Computed values

orthorhombic Mg$_{3}$Y$_{2}$Cu$_{2}$ [No. 65] / rMS-RPBEl / theoretical energy band gap: 0.00 eV
monoclinic Hf$_{3}$TiS$_{4}$Se$_{4}$ [No. 8], two-dimensional (2D) nanosheet, 2-layer slab / r²SCAN+D3(BJ) / theoretical smallest valence-to-conduction band gap at the same k-point: 0.513 eV
cubic Li$_{2}$MgSi [No. 216], neutral Li vacancy (next to 4 Li and 4 Mg), supercell size: 64 atoms / r2SCAN / mean outward NN displacement Δr around the defect: -0.153 Å / maximum atomic displacement in the host lattice: 0.318 Å
orthorhombic BeGeP$_{2}$ [No. 43] / GW (G0W0@r²SCAN) / threshold energy for strong absorption (10 per micrometer): 3.305 eV / R(589 nm): 28.34 % / 589 nm refractive index: 3.277 / absorption index k at 589 nm: 0.000 / 193 nm refractive index: 2.222 / absorption index k at 193 nm: 3.156
monoclinic BaSrSiO$_{4}$ [No. 11], neutral O vacancy (site 2 of 3), pure-element reservoirs, 56-atom supercell / r²SCAN+D4 / defect formation energy: 6.30 eV
tetragonal Nb$_{2}$Ru$_{3}$Al [No. 123], neutral Ru vacancy (8-fold site), pure-element reservoirs, 24-atom supercell / PBEsol / defect formation energy: 1.28 eV
tetragonal Be$_{2}$SnSiP$_{4}$ [No. 82], (100) face, slab thickness = 10.5 Å / PET-OMat-S+D3(BJ) (machine-learned potential) / surface formation energy: 1.35 J/m²
Fe3Co2Ni7 [C2], (001) surface, 6.0 Å film / PBEsol+DMFT / max. long-lived d moment (PM state): 2.615 μ_B / max. d-shell μ$_{inst}$: 2.801 μ_B
rhombohedral RbZn$_{4}$P$_{3}$ [No. 166], neutral interstitial O, supercell size: 32 atoms / r2SCAN / maximum atomic displacement in the host lattice: 0.478 Å
tetragonal Ta$_{2}$CrPd$_{9}$ [No. 123] / PBEsol / density of electronic states g(E) within roughly 0.4 eV on either side of the Fermi level: 0.533 states/eV per atom / spin polarization around the Fermi energy: 47.07 % / largest single-site spin moment (m$_{max}$): 3.546 μ_B
orthorhombic Ga$_{2}$AlN$_{2}$P [No. 44], (100) face, slab thickness = 5.1 Å / HSE06 / E$_{vac}$ − E$_{VBM}$: 5.99 eV
orthorhombic Y$_{5}$Rh$_{2}$Pt [No. 69], neutral Y vacancy (4-fold site), supercell size: 32 atoms / r2SCAN / density of electronic states g(E) within roughly 0.4 eV on either side of the Fermi level: 0.763 states/eV per atom
orthorhombic Cs$_{2}$AgVS$_{4}$ [No. 70], Sn on the vanadium site, Sn doping level: 16.7% / HSE12s / cell spin magnetic moment: 1 μ_B / largest single-site spin moment (m$_{max}$): 0.115 μ_B
tetragonal Hf$_{3}$Ru$_{2}$Ni [No. 123] / r2SCAN / density of electronic states g(E) within roughly 0.4 eV on either side of the Fermi level: 0.599 states/eV per atom / G$_{H}$: 81.69 GPa / aggregate Young's modulus Y (VRH): 214.3 GPa / elastic modulus C$_{11}$: 338.3 GPa / elastic modulus C$_{12}$: 114.0 GPa / elastic modulus C$_{13}$: 131.4 GPa
tetragonal Sc$_{2}$ZnAl [No. 123] / r2SCAN / unit-cell edge length a: 3.336 Å / lattice constant c: 6.794 Å / volumetric mass density: 4.002 g/cc / average nearest-neighbor distance: 2.891 Å / shortest nearest-neighbor distance: 2.875 Å
tetragonal Cu$_{2}$AlBSe$_{4}$ [No. 82] / HISS+SOC / theoretical smallest valence-to-conduction band gap at the same k-point: 3.020 eV
orthorhombic Ba$_{4}$AsSe$_{2}$ [No. 63], (110) face, slab thickness = 8.7 Å / LDA (remark: doubtful: it includes the strain energy of another functional's geometry) / surface formation energy: 0.67 J/m²
orthorhombic CaScNi$_{2}$Al$_{4}$ [No. 38], Y on the Ca site, 1/4 substitution / r2SCAN / unit-cell edge length a: 6.858 Å / cell parameter along the b axis: 4.017 Å / lattice constant c: 9.805 Å / average distance from the dopant site to its 13 nearest neighbors: 3.075 Å / relative change in mean atomic volume: -0.314 %
orthorhombic CuTa$_{2}$O$_{6}$ [No. 44], (100) face, slab thickness = 8.5 Å / PBEsol / largest single-site spin moment (m$_{max}$): 0.547 μ_B
cubic MgPdAuZn [No. 216], (110) face, slab thickness = 11.1 Å / r2SCAN (remark: doubtful) / density of electronic states g(E) within roughly 0.2 eV on either side of the Fermi level: 0.341 states/eV per atom
tetragonal GdOs$_{2}$Si$_{2}$ [No. 139], Ru on the Os site, 1/10 substitution / PBEsol / unit-cell edge length a: 4.131 Å / lattice constant c: 9.692 Å / average distance from the dopant site to its 4 nearest neighbors: 2.368 Å / relative change in mean atomic volume: -0.075 %
CeYAg4In2 [P4/mmm] / r2SCAN (remark: doubtful: it includes the strain energy of another functional's geometry) / enthalpy of mixing ΔH$_{mix}$ from the Fm$\bar{3}$m end members CeAg$_{2}$In and YAg$_{2}$In: 4.465 meV per atom
La2FeAlC [P4/mmm] / r2SCAN / average volume per atom: 22.2 A^3/atom
MoFe4 [I4/mmm] / TASK (remark: doubtful) / net magnetization: 2.01 μB/atom